First-principles data

scalar-relativistic r2SCAN predicts that the Sr–Sb pair (neutral atoms, isolated) (lowest-lying state found, unrestricted orbitals) has an expectation value of the total spin-squared operator S² at r = 2.2 Å of 0.76, an expectation value of the total spin-squared operator S² at r = 2.4 Å of 0.76, an expectation value of the total spin-squared operator S² at r = 2.6 Å of 0.86 and an expectation value of the total spin-squared operator S² at r = 2.8 Å of 0.92.
scalar-relativistic r2SCAN gives the Zn–Ta pair (neutral atoms, isolated) (lowest-lying state found, unrestricted orbitals) an expectation value of the total spin-squared operator S² at r = 1.4 Å of 8.76, an expectation value of the total spin-squared operator S² at r = 1.5 Å of 8.76, an expectation value of the total spin-squared operator S² at r = 1.6 Å of 8.76, an expectation value of the total spin-squared operator S² at r = 1.8 Å of 8.76, an expectation value of the total spin-squared operator S² at r = 2 Å of 8.76 and an expectation value of the total spin-squared operator S² at r = 2.2 Å of 8.76.
scalar-relativistic r2SCAN gives the Ag–I pair (neutral atoms, isolated) (lowest-lying state found, unrestricted orbitals) an expectation value of the total spin-squared operator S² at r = 0.35 Å of 0.00, an expectation value of the total spin-squared operator S² at r = 0.4 Å of 0.00, an expectation value of the total spin-squared operator S² at r = 0.45 Å of 0.00, an expectation value of the total spin-squared operator S² at r = 0.5 Å of 2.00, an expectation value of the total spin-squared operator S² at r = 0.6 Å of 2.00 and an expectation value of the total spin-squared operator S² at r = 0.7 Å of 1.01.
scalar-relativistic r2SCAN predicts that the Na–Ge pair (neutral atoms, isolated) (lowest-lying state found, unrestricted orbitals) has an expectation value of the total spin-squared operator S² at r = 1 Å of 0.76, an expectation value of the total spin-squared operator S² at r = 1.1 Å of 0.76, an expectation value of the total spin-squared operator S² at r = 1.2 Å of 0.76, an expectation value of the total spin-squared operator S² at r = 1.3 Å of 3.75, an expectation value of the total spin-squared operator S² at r = 1.4 Å of 3.75 and an expectation value of the total spin-squared operator S² at r = 1.5 Å of 3.75.
scalar-relativistic r2SCAN predicts that the Na–Tc pair (neutral atoms, isolated) (lowest-lying state found, unrestricted orbitals) has an expectation value of the total spin-squared operator S² at r = 1.1 Å of 2.02, an expectation value of the total spin-squared operator S² at r = 1.2 Å of 2.01, an expectation value of the total spin-squared operator S² at r = 1.3 Å of 2.03, an expectation value of the total spin-squared operator S² at r = 1.4 Å of 2.13, an expectation value of the total spin-squared operator S² at r = 1.5 Å of 2.19 and an expectation value of the total spin-squared operator S² at r = 1.6 Å of 2.30.
scalar-relativistic r2SCAN predicts that the H–Bi pair (neutral atoms, isolated) (lowest-lying state found, unrestricted orbitals) has an expectation value of the total spin-squared operator S² at r = 0.7 Å of 2.01, an expectation value of the total spin-squared operator S² at r = 0.8 Å of 2.01, an expectation value of the total spin-squared operator S² at r = 0.9 Å of 2.01, an expectation value of the total spin-squared operator S² at r = 1 Å of 2.01, an expectation value of the total spin-squared operator S² at r = 1.1 Å of 2.01 and an expectation value of the total spin-squared operator S² at r = 1.2 Å of 2.01.
scalar-relativistic r2SCAN gives the O–Ru pair (neutral atoms, isolated) (lowest-lying state found, unrestricted orbitals) an expectation value of the total spin-squared operator S² at r = 0.45 Å of 2.01, an expectation value of the total spin-squared operator S² at r = 0.5 Å of 2.01, an expectation value of the total spin-squared operator S² at r = 0.6 Å of 2.01, an expectation value of the total spin-squared operator S² at r = 0.7 Å of 0.00, an expectation value of the total spin-squared operator S² at r = 0.8 Å of 0.00 and an expectation value of the total spin-squared operator S² at r = 0.9 Å of 0.00.
scalar-relativistic r2SCAN predicts that the B–W pair (neutral atoms, isolated) (lowest-lying state found, unrestricted orbitals) has an expectation value of the total spin-squared operator S² at r = 0.45 Å of 0.75, an expectation value of the total spin-squared operator S² at r = 0.5 Å of 0.75, an expectation value of the total spin-squared operator S² at r = 0.6 Å of 0.75, an expectation value of the total spin-squared operator S² at r = 0.7 Å of 0.75, an expectation value of the total spin-squared operator S² at r = 0.8 Å of 3.76 and an expectation value of the total spin-squared operator S² at r = 0.9 Å of 3.77.
scalar-relativistic r2SCAN gives an isolated pair of neutral Xe and Ba atoms (lowest electronic state found, spin-unrestricted) an expectation value of the total spin-squared operator S² at r = 0.35 Å of 2.01, an expectation value of the total spin-squared operator S² at r = 0.4 Å of 0.00, an expectation value of the total spin-squared operator S² at r = 0.45 Å of 0.00, an expectation value of the total spin-squared operator S² at r = 0.5 Å of 2.01, an expectation value of the total spin-squared operator S² at r = 0.6 Å of 2.00 and an expectation value of the total spin-squared operator S² at r = 0.7 Å of 2.01.
scalar-relativistic r2SCAN gives the Ar–As pair (neutral atoms, isolated) (lowest-lying state found, unrestricted orbitals) an expectation value of the total spin-squared operator S² at r = 1.8 Å of 0.76, an expectation value of the total spin-squared operator S² at r = 2 Å of 0.76, an expectation value of the total spin-squared operator S² at r = 2.2 Å of 0.76, an expectation value of the total spin-squared operator S² at r = 2.4 Å of 3.75, an expectation value of the total spin-squared operator S² at r = 2.6 Å of 3.75 and an expectation value of the total spin-squared operator S² at r = 2.8 Å of 3.75.
scalar-relativistic r2SCAN gives the V–Co pair (neutral atoms, isolated) (lowest-lying state found, unrestricted orbitals) an expectation value of the total spin-squared operator S² at r = 1.8 Å of 3.10.
scalar-relativistic r2SCAN predicts that the C–Ar pair (neutral atoms, isolated) (lowest-lying state found, unrestricted orbitals) has an expectation value of the total spin-squared operator S² at r = 2.4 Å of 2.01.